Simulation summary

DFT-HSE06 predicts that an oxygen-on-tellurium substitution in alpha-bismuth telluride (Wyckoff 6c, local environment 3 × Bi and 2 × Te, avg. neighbor distance 3.36 Å) has a nearest-neighbour O–Te distance, charge state +2 of 1.99 angstrom, a magnitude of the O displacement from its lattice site for defect charge +2 of 3.19 angstrom, a nearest-neighbour O–Bi distance, charge state 0 of 2.29 angstrom and a magnitude of the O displacement from its lattice site for defect charge 0 of 1.20 angstrom.